Simulation summary

At the DFT (PBEsol) level, HfTi3O8 (space group C2/m) (+4.5% biaxial strain in the (100) plane) shows a strain energy per atom of 43.45 meV atom⁻¹ and a mean in-plane normal stress in the tension-positive convention of 14.41 GPa.
At the PET-OMAD-S (machine-learned potential) level, monoclinic Ta3VC4 (space group P21/m, monoclinic) (under biaxial strain of -1% in the (001) plane) shows a strain energy per atom of 3.215 meV atom⁻¹ and a mean in-plane normal stress in the tension-positive convention of -4.976 GPa.
At the r2SCAN meta-GGA level, anti-CdI2-type tantalum hemicarbide (under biaxial strain of +2.4% in the (0001) plane, other dimensions fixed) (remark: doubtful: it includes the strain energy of another functional's geometry) shows a strain energy per atom of 15.10 meV atom⁻¹.
According to optB88-vdW, monoclinic Hg2SSe (space group Cm, monoclinic) (under biaxial strain of +2.4% in the (001) plane) has a strain energy per atom of 4.760 meV atom⁻¹ and a mean in-plane normal stress in the tension-positive convention of 1.125 GPa.